{"compound": "pristine Mo(110)", "system": "bis(ethylcyclopentadienyl)ruthenium adsorbed, 1.12 nm² surface unit cell", "method": "transition-state theory on rev-vdW-DF2//r²SCAN+rVV10", "remark": "this method missed its lab check on desorption; the adsorbed molecule has a nearly broken bond", "Arrhenius activation energy for molecular desorption (250 °C) [eV]": 3.21, "log10 k_des (k_des in s⁻¹) for desorption of the intact molecule at 150 °C": -19.4, "log10 k_des (k_des in s⁻¹) for desorption of the intact molecule at 250 °C": -12.1, "log10 k_des (k_des in s⁻¹) for desorption of the intact molecule at 350 °C": -7.1, "log10 k_des (k_des in s⁻¹) for desorption of the intact molecule at 450 °C": -3.6}
{"compound": "amorphous oxide with a metal composition of In:Ga:Zn = 2:1:3", "system": "O atom (bonded to 1 In, 1 Ga and 1 Zn at 1.87 to 2.03 Å), pristine, quenched model 2", "method": "HSE06 on r²SCAN geometries", "remark": "such values missed their lab check; a learned potential made the glass", "oxygen-17 quadrupolar coupling C_Q [MHz]": 5.44}
{"compound": "NH2/NH3-terminated AlN(0001), with NH2 on 3/4 and NH3 on 1/4 of the topmost Al atoms", "system": "dicarbonyl(cyclopentadienyl)(ethyl)ruthenium adsorbed, at a gas pressure of 10 Pa, in a 1.00 nm² simulation cell", "method": "transition-state theory on rev-vdW-DF2//r²SCAN+rVV10", "remark": "not checked against measurements; the polar slab has an unscreened field", "lg θ_eq for molecular adsorption at 250 °C, with no reactions considered": -9.5}
{"compound": "Si(100)-(2×1), with one Cl on each dimer atom", "system": "etch step Cl2(g) → Cl (held as an anion, near the surface but with no covalent bond to it) + Cl (on the site's own Si and its neighbour Si), with the surface's Si-Si (the named bond) parted (the first reaction of Cl2 near the Si-Si dimer bond of (*Ge)2(*SiCl)SiCl; Ge in place of two of the site's Si neighbours), 1.18 nm² cell", "method": "transition-state theory on HSE06-D3(BJ)//r²SCAN+rVV10", "remark": "r2SCAN+rVV10 missed its lab check on barriers; another bond may react more easily", "log10 of the rate of passing over the activation barrier in s⁻¹ per available site, gas reactant at 1 Torr, 25 °C": -8.3, "log10 of the rate of passing over the activation barrier in s⁻¹ per available site, gas reactant at 1 Torr, 250 °C": -3.7, "log10 of the rate of passing over the activation barrier in s⁻¹ per available site, gas reactant at 1 Torr, 600 °C": -1.1, "log10 of the rate coefficient in s⁻¹ for crossing the activation barrier from the adsorbed state, 25 °C": -1.8, "log10 of the rate coefficient in s⁻¹ for crossing the activation barrier from the adsorbed state, 250 °C": 3.9}
{"compound": "amorphous SiO2 with 4.1 OH per nm²", "system": "full inhibitor layer of (diethylamino)trimethylsilane (bound by SiMe3(NEt2) + H* → SiC3H9* + C4H11N), 1.45 nm² cell, 2.8 molecules per nm²", "method": "ωB97M-V//r²SCAN+rVV10", "remark": "r2SCAN+rVV10 missed its lab check on layers' densities and losses; one patch of a glass that a learned potential made; the slab has a lower form", "average ΔE of reaction per molecule [eV]": -0.96, "energy change on re-adsorption of the most loosely bound inhibitor molecule [eV]": -0.75}
{"compound": "heavily doped InAs (F-43m) with 3.12% substitution of In by Cd ([Cd] = 5.6×10²⁰ cm⁻³)", "system": "periodic impurity array (q = 0), undoped r2SCAN+rVV10 latt. params., w/o SOC", "method": "LAK on r²SCAN geometries", "remark": "not checked against measurements", "Fermi energy measured down from the top of the valence band in the dopant-free host with as many holes and a uniform neutralizing background [eV]": 0.175}
{"compound": "AlCu3", "space_group": "#59", "system": "stoichiometric composition, lattice parameter a smaller than b", "method": "RPBE + transition-state theory with r²SCAN vibrations", "remark": "the same calculation in r2SCAN missed its lab check on diffusion in compounds; leaves out a mechanism that could be faster; a lower path may exist", "Arrhenius activation energy of the c-axis mass-transport diffusion coefficient of Cu (not the tracer coefficient) at 300 °C [eV]": 1.62, "lg D of Cu parallel to c at 100 °C, mass-transport diffusivity rather than tracer diffusivity, D in cm² s⁻¹": -23.2, "lg D of Cu parallel to c at 300 °C, mass-transport diffusivity rather than tracer diffusivity, D in cm² s⁻¹": -15.6, "lg D of Cu parallel to c at 400 °C, mass-transport diffusivity rather than tracer diffusivity, D in cm² s⁻¹": -13.5}
{"compound": "CH3C(N)CH2O* → CH3C(CH2)N* + O* on Cu(111)", "method": "optB88-vdW//rev-vdW-DF2", "remark": "the same calculation in rev-vdW-DF2 missed its lab check", "activation barrier relative to the adsorbed reactant [eV]": 1.10}
{"compound": "amorphous oxide with a metal composition of In:Ga:Zn = 2:3:1", "system": "O atom (bonded to 3 Ga; 3.57 Å from the defect) at an O vacancy holding one H (charge -1; as H on metal; the missing O was bonded to 2 In and 1 Ga; nearest metals Ga at 1.8 Å, In at 2.2 Å, In at 2.2 Å, Ga at 3.4 Å and In at 3.5 Å)", "method": "HSE06 on r²SCAN geometries", "remark": "such values missed their lab check; a learned potential made the glass; it may ionize in a larger cell; metals trap two of the electrons, and in HSE06 such forms are almost never as stable as charge +1; includes a lasting rearrangement of the glass", "oxygen-17 quadrupolar coupling C_Q [MHz]": 5.73}
{"compound": "A-type lanthana", "system": "Ta substituting for La (Ta_La), growth conditions chosen to minimise the dopant's formation energy, chemical potentials of 0 eV (Ta) and -1.69 eV (La) referenced to the elements", "method": "r²SCAN with HSE06 band edges", "remark": "not checked against measurements", "defect formation energy of the -4 charge state for E_F at the valence band edge [eV]": 21.44, "formation energy with the Fermi level at midgap [eV]": -0.61}
{"compound": "amorphous oxide with a metal composition of In:Ga:Zn = 3:1:2", "system": "In atom (neighbours O at 2.07, 2.13, 2.17, 2.17, 2.46 and 2.61 Å; nearest metal In at 3.27 Å; 4.53 Å from the defect) at interstitial H (charge 0; as H on metal; nearest metals Zn at 1.7 Å, Zn at 1.8 Å, Zn at 3.0 Å, In at 3.6 Å and In at 3.7 Å)", "method": "LAK on r²SCAN geometries", "remark": "a learned potential made the glass; the structure isn't a minimum in HSE06; this form is never the stable one in HSE06", "local s spin magnetization inside the PAW sphere [electrons]": -0.002, "α minus β p-electron population in the atom's PAW sphere [electrons]": -0.001, "d spin density integrated over the atom's PAW sphere [electrons]": 0.001}
{"compound": "elementary step SiI3OCH3* + * → CH3O* + SiI3* on Si-terminated NbSi2(10-12)", "method": "RPBE//rev-vdW-DF2", "remark": "the path may rise further; a lower path, on which other bonds change too, may exist; only an estimate, as no saddle converged; further bonds break past the saddle", "E_TS relative to the gas-phase reactant [eV]": 0.94}
{"compound": "bare W(110)", "system": "reaction [C6H5N]H* + Mo(NtBu)2(NMe2)2 → [C6H5N]Mo(NtBu)2(NMe2)* + HNMe2 (Mo(NtBu)2(NMe2)2 = bis(tert-butylimido)bis(dimethylamido)molybdenum) at a full inhibitor layer of aniline (bound by aniline → C6H6N* + ½ H2; 2.0 per nm²), 1.48 nm² cell", "method": "rev-vdW-DF2//r²SCAN+rVV10", "remark": "not checked against measurements", "ΔE_rxn (separated reactants → adsorbed products) [eV]": -0.91, "net reaction energy with reactants and products at infinite separation [eV]": -0.99}
{"compound": "Hf2Si (dihafnium silicide)", "space_group": "#140", "system": "interstitial Si (Si_i)", "method": "r2SCAN", "remark": "not checked against measurements", "E_f,eff (300 °C, stoichiometric composition) [eV]": 4.72}
{"compound": "gas-phase reaction CH3CH2OH + cyclo[NHSiH2NHSiH2] → CH3CH2OSiH2NHSiH2NH2", "system": "second reactant: a molecular model of a silazane ring of two Si; surface modeled: silicon nitride", "method": "CCSD(T)//ωB97X-D3(BJ)", "remark": "not checked against measurements; a structure keeps a stray imaginary mode", "ΔH_rxn at 298 K [kJ/mol]": -139.5}
{"compound": "Ru(0001) with 4.0×10¹⁴ F/cm² on its terrace", "system": "etch step *RuF4 + *F → RuF5(g) (the Ru is an adatom, and takes F from the terrace), surface unit cell of 1.01 nm²", "method": "RPBE//r²SCAN+rVV10", "remark": "not checked against measurements; the initial surface has a lower form; the open-shell product is less sure", "net reaction energy after product desorption [eV]": 2.64}
{"compound": "Sr2TiO4 (Ruddlesden-Popper)", "system": "(001) film at +3% biaxial strain, space group Aea2, the ideal Ruddlesden-Popper cell's axes a ≤ b, single domain at 0 K and fixed strain", "method": "PBEsol", "remark": "the same calculation in r2SCAN+rVV10 missed its lab check; functionals give different space groups; the cell is polar, so this may be a frozen ferroelectric's response", "Tr(ε_static)/3": 52.1, "out-of-plane static dielectric constant": 16.8, "static dielectric tensor component ε_aa": 69.8, "static dielectric constant along b": 69.8, "static permittivity ε_c": 16.8}
{"compound": "an isolated pair of neutral Al and Hf atoms", "system": "lowest electronic state found, head-on collision, by centre-of-mass energy", "method": "scalar-relativistic ωB97M-V", "remark": "not checked against measurements; lacks spin-orbit coupling, which matters here", "classical turning point at 1 eV [Å]": 2.026, "classical turning point at 3 eV [Å]": 1.862, "classical turning point at 10 eV [Å]": 1.588, "classical turning point at 30 eV [Å]": 1.319, "classical turning point at 100 eV [Å]": 1.033}
{"compound": "oxygen vacancy in amorphous In–Ga–Zn–O (In:Ga:Zn = 3:1:1)", "system": "168-atom model no. 1, E_F = E_CBM, chemical potential from ½O2", "method": "HISS", "remark": "a learned potential made the glass; not checked against measurements", "E_f at the most stable site (q = +2) [eV]": 2.56, "E_f at the most stable site (q = 0) [eV]": 2.81}
{"compound": "amorphous oxide with a metal composition of In:Ga:Zn = 1:1:2", "system": "O atom (bonded to 2 In and 2 Zn; 4.00 Å from the defect) at an O vacancy holding one H (charge +1; as H on metal; the missing O was bonded to 2 Ga and 1 Zn; nearest metals Ga at 1.7 Å, Ga at 1.9 Å, Zn at 2.0 Å, In at 3.2 Å and Zn at 3.4 Å)", "method": "r2SCAN", "remark": "such values missed their lab check; a learned potential made the glass", "oxygen-17 quadrupolar coupling C_Q [MHz]": -1.97, "η_Q": 0.82}
{"compound": "amorphous InGaZnO4 (a-InGaZnO4)", "system": "Zn atom (neighbours O at 1.89, 2.00, 2.01 and 2.14 Å; nearest metal Zn at 3.10 Å), pristine, quenched model 6", "method": "r2SCAN", "remark": "not checked against measurements; a learned potential made the glass", "Zn 1s XPS binding energy shift (initial-state approximation) referenced to the mean of all Zn sites in the defect-free film [eV]": -0.32}
{"compound": "amorphous In-Ga-Zn oxide (In:Ga:Zn = 1:2:1)", "system": "Ga atom (bonded to 4 O; to 5 O without the defect; 2.27 Å from the defect) at an O vacancy (charge +2; the missing O was bonded to 2 Ga and 1 Zn; nearest metals Zn at 2.2 Å, Ga at 2.3 Å, Ga at 2.3 Å, Ga at 3.0 Å and Ga at 3.2 Å)", "method": "LAK on r²SCAN geometries", "remark": "such values missed their lab check; a learned potential made the glass", "quadrupole interaction constant C_Q of the ⁷¹Ga nucleus [MHz]": 21.2}
{"compound": "neutral Tc atom interacting with a neutral Pt atom in vacuum", "system": "lowest-lying state found, taken as positive with the positive pole at Pt", "method": "scalar-relativistic r²SCAN", "dipole moment at a separation of 0.9 Å [D]": -1.34, "dipole moment at a separation of 1 Å [D]": -3.59, "dipole moment at a separation of 1.1 Å [D]": -3.73, "dipole moment at a separation of 1.2 Å [D]": 0.77, "dipole moment at a separation of 1.3 Å [D]": 0.92, "dipole moment at a separation of 1.4 Å [D]": 1.03}
{"compound": "aqueous conversion of [Si(C2O4)2(OH)(H2O)]⁻ (octahedral, singlet, ligand bound by 4 carboxyl O) to [Si(C2HO4)(C2O4)(OH)2]⁻ (trigonal bipyramidal, singlet, ligand bound by 3 carboxyl O, protonated at carboxyl O)", "system": "balanced by liquid water; ligand, in any protonation state: oxalate", "method": "PBE0-D3(BJ)/SMD//B3LYP-D4 with no outer waters", "remark": "not checked against measurements", "standard free energy change ΔG° at 25 °C [kJ/mol]": 9.1}
{"compound": "substitutional Ti on an In site with added H near the amorphous HfO2/amorphous In2O3 interface", "system": "3.0 angstroms inside the In2O3 (amorphous) from interface 1", "method": "r2SCAN", "remark": "one site in one model; shallow levels aren't counted", "lowest-formation-energy charge state with the Fermi level at the valence band edge of amorphous In2O3 [e]": 4, "stable charge state with the Fermi level at the conduction band minimum of a-In2O3 [e]": 2}
{"compound": "D022-Ga3Ti", "space_group": "#139", "method": "r²SCAN + Boltzmann transport", "remark": "this method missed its lab check", "electron-phonon resistivity at 295 K along [100] [μΩ-cm]": 11.4, "electron-phonon resistivity at 295 K along [001] [μΩ-cm]": 12.7, "direction-averaged phonon-limited resistivity at 295 K [μΩ-cm]": 11.8}
{"compound": "gas-phase reaction LaCp2(tBu) → LaCp2 + tBu", "method": "PBE0-D3(BJ)", "r(La-C), leaving ligand, reactant geometry [Å]": 2.483, "total Wiberg-Mayer bond order to the leaving ligand": 0.72, "compliance-based force constant of the bond that breaks [N/m]": 125, "Q_Bader(L), L = leaving ligand, reactant geometry [e]": -0.56, "bond snapping energy (electronic, unrelaxed fragments) [kJ/mol]": 258}
{"compound": "Hf-substituted wurtzite Al0.75Sc0.25N (cation-site fraction 6.25%) with compensating cation vacancies (cation-site fraction 2.08%)", "system": "(0001) film, -3% epitaxial strain, one Al32Sc12Hf3N48 SQS supercell", "method": "PBEsol", "remark": "not checked against measurements", "static dielectric constant perpendicular to c at fixed strain": 9.85, "κ_33 (static, fixed strain)": 13.88}
{"compound": "α-Al2O3", "space_group": "R-3c", "system": "S migration by the vacancy mechanism, path: the lowest for long-range travel, on O's site, paired with a vacancy of O, charge +2", "method": "r2SCAN", "remark": "a rival form or path lies close; not checked against measurements", "ΔP_min, lowest principal value of the transition-state elastic dipole tensor less the orientational average of the ground-state one (P > 0 for expansion) [eV]": -5.3, "middle principal value of the elastic dipole difference between the transition state and the orientational average of the ground state, positive for expansion [eV]": 11.5, "largest principal value of the saddle-point elastic dipole tensor relative to the orientationally averaged ground-state dipole tensor (positive for lattice expansion) [eV]": 14.3}
{"compound": "gaseous SOCl2", "system": "name: thionyl chloride", "method": "binary-encounter-Bethe (BEB) theory on Hartree-Fock orbitals with an ωB97M-V threshold", "remark": "not checked against measurements", "maximum total electron-impact ionization cross section [Å²]": 9.73, "electron impact energy at maximum σ_ion [eV]": 80}
{"compound": "α-germanium telluride", "space_group": "#160", "system": "interstitial Ar atom (Ar_i), at the chemical-potential limit giving the lowest formation energy, Δμ(Ar) = 0 eV (elemental reference)", "method": "r²SCAN+rVV10 with HSE06 band edges", "remark": "a lower state may be missing; not checked against measurements", "defect formation energy of the +2 charge state for E_F at the valence band edge [eV]": 2.98}
{"compound": "wurtzite GaN", "space_group": "P63mc", "system": "interstitial O, net spin 1 μB at charge -1 and 0 μB at charge -2, in a metastable form at charge -2", "method": "HISS", "remark": "one charge is never the lowest (negative U); this method missed its lab check", "ε(2-/1-) − E_v [eV]": 2.96, "E_c − ε(2-/1-) [eV]": 1.10}